{"compound": "InP", "space_group": "F4̄3m", "system": "pulled along [111] under a steady isostatic pressure of 4 GPa, otherwise free to deform, stress and strain zeroed after pressurization", "method": "DFT (r2SCAN)", "remark": "past the first instability in r2SCAN", "min. In-P distance at max. stress (neighbors defined at zero strain) [Å]": 2.55, "max. In-P interatomic distance at max. stress (zero-strain neighbor list) [Å]": 2.92}